Simulation summary

Sc6BiSbPS3 [C2]; DFT (LDA); density of states N(E) averaged over approximately E_F ± 0.4 eV: 0.415 states/eV per atom
ScYAlN3 [P-3m1]; DD-r²SCANH; calculated minimum direct band gap: 2.321 eV
CsSnFBr2 [P2_1/m]; WC; atomic volume: 30 Å³ per atom
SrAl2O4 [Pnma]; DFT-r2SCAN; static dielectric constant: 13
2H-tungsten(IV) selenide, +3.6% shear strain between [11-20] and [1-100]; r²SCAN+D3(BJ); lowest optical phonon frequency at Γ (imaginary shown as negative): 21.79 1/cm
rocksalt strontium monoxide [Fm-3m], +1.2% shear strain between [001] and [110]; PET-OMAD-S (machine-learned potential); strain energy per atom: 0.399 meV per atom; shear stress σ_s: 0.626 GPa
FrGaO2 [I-42d]; DFT-PBEsol; lowest optical phonon frequency at Γ (imaginary shown as negative): 61.31 1/cm; relative permittivity ε_r (electronic contribution, averaged over directions): 3.914; isotropically averaged refractive index n(λ → ∞): 1.978; birefringence Δn (n_e − n_o): -0.019
SrIrCuZn [R3m], -1.5% uniaxial strain along [1-100], other dimensions held; PET-MAD-S 1.6 (machine-learned potential); lowest optical phonon frequency at Γ (imaginary shown as negative): 66.00 1/cm